formula; space group; case; method; remark; result
monoclinic P21/c Hf0.5Zr0.5O2 with 6.25% cation-site Li doping and 4.69% of O sites vacant for charge compensation; -; no applied stress, one SQS realization with cell contents Hf15Zr15Li2O61; DFT-HSE06; not checked against measurements; mean optical permittivity 4.22
NH2NH adsorbed on Mo(110) precovered with 5.3 I per nm²; -; 1.12 nm² cell; rev-vdW-DF2; -; "net Bader charge on the adsorbate -0.48 e; work function change on adsorption -0.16 eV; highest harmonic wavenumber of the adsorbate 3284 cm-1"
hydroxylated monoclinic HfO2(-111) slab carrying 2.3 bridging and 2.3 terminal OH groups per square nanometer; -; band of the C-C stretch of CH3 bonded to C (2 modes per cell) at the reacting site after the step O-H* + GaEt3 → O-GaEt2* + C2H6, simulation cell of 1.3 nm²; r²SCAN+rVV10; "such values missed their lab check in r2SCAN+rVV10; the product may have lower forms"; "harmonic wavenumber (intensity-weighted mean) 1023 cm-1; harmonic wavenumber with D in place of H 884 cm-1"
Rh(EtCp)(cod) adsorbed on Rh(211) precovered with 7.3 CO per nm²; -; 1.78 nm² cell, cod: 1,5-cyclooctadiene; rev-vdW-DF2; -; "net Bader charge on the adsorbate 0.71 e; work function change on adsorption -1.48 eV; highest harmonic wavenumber of the adsorbate 3121 cm-1"
rutile GeO2; -; Ga_Ge-V_O pair, charge 0, spin 1/2, about Cs symmetry, nucleus: O with 2 Ge at 1.86 to 1.88 Å and 1 Ga at 1.89 Å, 1.86 Å from the atom with the most spin; DFT-HSE06; this charge is never the stable one; "principal ¹⁷O hyperfine value (smallest in size) -118 MHz; principal ¹⁷O hyperfine value (middle in size) -118 MHz; principal ¹⁷O hyperfine value (largest in size) -153 MHz; core-polarization part of the isotropic ¹⁷O hyperfine coupling 6.88 MHz"
hydroxylated monoclinic ZrO2(-111), with 4.5 bridging OH per nm²; -; "Zr atom (in C3H9NOZr; bonded to N and O, and to 3 O of the surface) of the adsorbed product of the step (O)2Zr(NEtMe)2* + H2O → (O)2Zr(NEtMe)(OH)* + HNEtMe (earlier: Zr(NEtMe)4 binds at O-H and loses NEtMe as HNEtMe, then the grafted group loses NEtMe as HNEtMe to another O-H), coverage 0.75 per nm²"; PBEsol ΔSCF on r²SCAN+rVV10 geometries; "its lab check passed, but had no case like this; the product may have lower forms; less sure for a transition metal in a compound"; core-level Zr 3d5/2 binding-energy shift (relative to the substrate's own line) -0.65 eV
anatase (TiO2); -; vanadium at the Ti position, charge 0, spin 1/2, about Cs symmetry, nucleus: Ti with 6 O at 1.90 to 1.99 Å, 3.01 Å from the atom with the most spin, mean of 2 alike; DFT-HSE06; not checked against measurements; "quadrupole coupling eQVzz/h of ⁴⁷Ti 4.08 MHz; field-gradient asymmetry η 0.21"
TiN(111)/orthorhombic Hf0.5Zr0.5O2/TiN(111) stack; -; "Ti atom (bonded to 4 N at 2.02 to 2.11 Å and 1 O at 2.11 Å; 3.0 Å from the defect's centre; in the electrode's outer plane that the polarization points towards) at a Ti vacancy (in the electrode's outer plane that the polarization points towards) in a stack"; LAK ΔSCF on r²SCAN geometries; "atoms' shifts narrowly missed their lab check; one small model of the interface; atoms move off their sites; the stack's own moments are left out"; core-level Ti 2p binding-energy shift (relative to the same atom without the defect) -0.10 eV
rutile TiO2 supercell (8 formula units) containing 1 oxygen vacancy and 1 Mg substituting for Ti; -; MoO2-clamped (110) epitaxial film, most stable arrangement identified, space group P1, ideal rutile axis convention with a ≤ b; DFT (LDA); "not checked against measurements; for one orientation of the dopants; the film keeps a shear from its dopants' order"; "lattice constant a 4.733 Å; lattice constant b 4.747 Å; lattice constant c 2.758 Å"
an O vacancy near the interface of amorphous Al2O3 on ZnO(11-20); -; 0.5 Å into the ZnO from interface 1, total charge +2, reaction: H in the O vacancy + H on a nearby anion → the vacancy + H2; HISS; "one path at one site in one model; the reactants have a lower arrangement; not checked against measurements"; "forward barrier 1.03 eV; reaction energy (final less initial state) 0.88 eV"
Ti2N; P4_2/mnm; I_i migration, highest-lying saddle-point configuration for iodine migration in the [001] direction, with 6 Ti and 6 N beside the migrating atom; DFT-r2SCAN; -; "shortest I-Ti distance 2.41 Å; shortest I-N distance 2.70 Å; distance of I from the nearest ideal Ti site 1.78 Å; length of I's hop 1.51 Å"
amorphous Al2O3 with 7.2 F/nm²; -; ligand transfer F* + Al(C2H5)3 → C2H5* + AlF(C2H5)2, which hands C2H5 to a top Al atom (originally bonded to 2 O and 2 F), cell area 1.11 nm²; RPBE//r²SCAN+rVV10; "not checked against measurements; one patch of a glass that a learned potential made; the surface is metastable, as it has a lower form"; "adsorption energy before reaction (negative if bound) -0.54 eV; reaction energy (from the separated reactants to the separated products) -0.18 eV; reaction energy (from the separated reactants to the adsorbed products, before desorption) -0.02 eV; desorption energy of the gaseous product -0.16 eV"
protonolysis reaction Ga(CH3)2(OH)(g) + H2O(g) → Ga(CH3)(OH)2(g) + CH4(g); -; -; PW6B95-D3(BJ)//ωB97X-D3(BJ); the same calculation in ωB97M-V missed its lab check on activation energies; activation enthalpy at 298 K (from separated reactants, singlet path) 55.9 kJ/mol
Bi interstitial in a-TaN; -; initially placed in the largest voids and relaxed, averaged over sites; PBEsol on r²SCAN geometries; "the same calculation in r2SCAN missed its lab check; a learned potential made the glass; other atoms move most in some hops; an estimate, as the glass settled further at some sites; single hops understate the barrier to diffusion"; solution energy at the easiest hop's saddle (against bulk Bi) 5.12 eV
interstitial Fe solute atom in hydrogenated amorphous silicon carbonitride SiCN:H (39% H); -; defect charge +1, EF at mid-gap, mean over cells (lowest-energy site in each); r²SCAN+rVV10 on r²SCAN geometries; "not checked against measurements; the glass is a bond-switching model; the glass settled further in some cells"; "solution energy (against bulk Fe) 2.74 eV; solution energy (against a free Fe atom) -2.15 eV"
a-Ta3N5; -; reaction Ta-N + CH3OH → Ta-OCH3 + H-N of one molecule with one Ta-N bond, lowest obtained in a survey of bonds of the same type; r²SCAN on r²SCAN+rVV10 geometries; "the same calculation in r2SCAN+rVV10 missed its lab check on reaction energies; a learned potential made the glass; the search is unsure in glasses with a metal; the attacked bond doesn't fully break"; reaction energy (from the free gas and the empty glass, negative if favourable) 0.54 eV
sinoite (Si2N2O); -; Al_Si-O_N pair, defect charge +1, electron spin 1/2, point symmetry ~C1; PBEsol on HSE06 geometries; -; "net spin on all the Al atoms 0.00 electrons; net spin on all the N atoms 0.87 electrons; net spin on all the O atoms 0.14 electrons; net spin on all the Si atoms 0.00 electrons"
c-BN; -; Nb_B defect; DFT-HSE06; -; "zero phonon line (hole capture at charge 0) 3.37 eV; relaxation energy (hole capture at charge 0) 0.46 eV; mean phonon energy (hole capture at charge 0) 129 meV; lower bound on the Huang Rhys factor (hole capture at charge 0) 3.5; classical barrier to nonradiative capture (hole capture at charge 0) 4.62 eV; emission peak if radiative (hole capture at charge 0) 2.91 eV"
α-cristobalite SiO2(101) with 4.9 F atoms per nm²; -; ligand transfer F* + HCOOH → HCOO* + HF, which hands HCOO to a top Si atom (originally bonded to 3 O and 1 F), cell area 1.63 nm²; transition-state theory on HSE06-D3(BJ)//r²SCAN+rVV10; "r2SCAN+rVV10 missed its lab check on barriers; the products lie above the transition state"; "log10 of the rate of crossing the barrier in s⁻¹ (from the gas at 1 Torr, per free site, 150 °C) -5.0; log10 of the rate of crossing the barrier in s⁻¹ (from the gas at 1 Torr, per free site, 250 °C) -3.9; log10 of the rate of crossing the barrier in s⁻¹ (from the gas at 1 Torr, per free site, 350 °C) -3.2; log10 of the rate constant of crossing the barrier in s⁻¹ (from the adsorbed state, 150 °C) 1.6; log10 of the rate constant of crossing the barrier in s⁻¹ (from the adsorbed state, 250 °C) 3.4; log10 of the rate constant of crossing the barrier in s⁻¹ (from the adsorbed state, 350 °C) 4.6"
amorphous In-Ga mixed oxide with a molar In-to-Ga ratio of 1:2; -; "Ga atom (bonded to 5 O; 3.90 Å from the defect) at an O vacancy holding one H (charge -1; as H on metal; the missing O was bonded to 3 Ga; nearest metals Ga at 1.6 Å, In at 2.2 Å, Ga at 2.3 Å, Ga at 2.9 Å and Ga at 3.4 Å)"; DFT-r2SCAN; "not checked against measurements; a learned potential made the glass; metals trap two of the electrons, and in HSE06 such forms are almost never as stable as charge +1; without the cell's charged background, about 0.2 eV higher per unit of positive charge; with the core hole its sign may differ"; "initial-state Ga 1s binding-energy shift (relative to its element's mean in the defect-free film) -0.16 eV; initial-state Ga 1s binding-energy shift (relative to the same atom without the defect) -0.03 eV"
2H-AlN; -; Zr_Al-V_N pair, charge +1, spin 1/2, about Cs symmetry, nucleus: Al with 3 N at 1.86 to 1.90 Å, 3.04 Å from the atom with the most spin, mean of 2 alike; DFT-HSE06; the isotropic part lacks core polarization; "principal ²⁷Al hyperfine value (smallest in size) 6.03 MHz; principal ²⁷Al hyperfine value (middle in size) 8.14 MHz; principal ²⁷Al hyperfine value (largest in size) 18.6 MHz"
wurtzite Al0.75Sc0.25N doped with O (6.25% of anion sites), charge-compensated by cation vacancies (2.08% of cation sites); -; (0001) film, +3% biaxial strain, Al35Sc12N45O3 SQS cell, homogeneous polarization switching via the h-BN-like structure; HSE06 on r²SCAN+rVV10 geometries; not checked against measurements; switching barrier 111.5 meV per formula unit
cleavage of the Ge-H bond of GeH(SiH3)2-H (a cluster model of SiGe) by F⁻ with NH4⁺ in aqueous solution; -; 3 additional explicit water molecules, 1 M preassociated etchant, direct pathway without adduct formation; r²SCAN-D4/SMD//B3LYP-D4; "this method missed its lab check; the change with temperature is unreliable; ωB97M-V's barriers for Ge and SiGe are far above those from measured etch rates"; log10 of the Eyring rate per bond in s⁻¹ (80 °C, 1 mol/L of preassociated etchant) -8.0
2H-WS2; P63/mmc; N on S's site, net spin 1 μB at charge 0 and 0 μB at charge -1; DFT-HSE06; -; "mass-weighted displacement ΔQ between the charge states (0/-1) 0.53 amu^½ Å; largest displacement of an atom between the charge states (0/-1) 0.03 Å"
low-density non-crystalline InGaZnO4 (mass density 5.24 g/cm³); -; "O atom (neighbours Zn at 1.95 Å (which has 4 O), Zn at 1.96 Å (3 O), Zn at 2.05 Å (3 O), In at 2.13 Å (5 O); 3.35 Å from the defect) at an O vacancy (charge 0; the missing O was bonded to 1 In and 2 Zn; nearest metals Zn at 1.6 Å, In at 1.8 Å, Zn at 2.1 Å, Zn at 3.8 Å and In at 4.0 Å), spectral broadening 1 eV, measured ZnO peak used as the energy calibration standard"; r²SCAN with a full core hole; "not checked against measurements; a learned potential made the glass"; "peak cross-section of the O K-edge absorption (1st of 4 peaks) 0.98 Mb; peak cross-section of the O K-edge absorption (2nd of 4 peaks) 0.72 Mb; peak cross-section of the O K-edge absorption (3rd of 4 peaks) 0.69 Mb; peak cross-section of the O K-edge absorption (4th of 4 peaks) 0.50 Mb"
Ta5N6; P6_3/mcm; V_N[0] defect, Δμ_N = 0 relative to the pure element; RPBE on rescaled r²SCAN geometries; "not checked against measurements; the real crystal is probably full of vacancies, unlike this ideal one"; defect formation energy 2.0 eV
cubic CdTe; -; Cl_Te-V_Cd pair, -1 charge state, C_3v configuration; DFT-r2SCAN; -; "mean distance from Cl to 3 Cd neighbours (for the defect's Cl, 64-site cell, one k-point) 2.754 Å; net spin moment 0 μB"
AlTi; P4/mmm; CuAu-type (L1_0), balanced biaxial tension within (110), zero stress normal to the plane; DFT-r2SCAN; -; lowest phonon frequency (over a small supercell's wavevectors without the translations, negative if imaginary, at 4% biaxial strain) 1.72 THz
NH2O⁻-induced Si–H bond rupture in Si(SiH3)F2-H (a molecular model of silicon) in aqueous media; -; 3 additional explicit water molecules, 1 M etchant, associative mechanism; ωB97M-V/SMD//B3LYP-D4; this method missed its lab check; "electronic energy of the reactant complex relative to the separated reactants -28.9 kJ/mol; electronic energy of the first transition state relative to the separated reactants (Si-O forms and H transfer) -31.6 kJ/mol; electronic energy of the first intermediate relative to the separated reactants (adduct) -125.3 kJ/mol; electronic energy of the second transition state relative to the separated reactants (Si-O forms and H transfer) -77.3 kJ/mol; electronic energy of the second intermediate relative to the separated reactants (adduct) -111.0 kJ/mol; electronic energy of the third transition state relative to the separated reactants (Si-H breaks and H transfer) -68.7 kJ/mol"
amorphous Ga-Zn mixed oxide with a molar Ga-to-Zn ratio of 2:1; -; Ga atom (bonded to 4 O at 1.82 to 1.90 Å), defect-free, melt-quenched sample 8; LAK on r²SCAN geometries; "such values missed their lab check; a learned potential made the glass"; quadrupole coupling C_Q of ⁷¹Ga 14.8 MHz
a Si vacancy near the interface of SiO2 on relaxed Si0.25Ge0.75(001); -; 8.0 Å into the Si0.25Ge0.75 from interface 1, at a site bonded to 3 Ge + 1 Si, Fermi level at the VBM of Si0.25Ge0.75, against Si; DFT-r2SCAN; "one site in one model; includes a wider rearrangement of the stack; the carrier is trapped on other atoms nearby; not converged with the cell's size; not checked against measurements"; formation energy (charge +1) 3.36 eV
one N atom on free-standing graphene with a divacancy; -; where it lands; rev-vdW-DF2 on r²SCAN+rVV10 geometries; "bonds of the sheet break open; the spin state depends on the k-mesh"; net spin moment 0.00 μB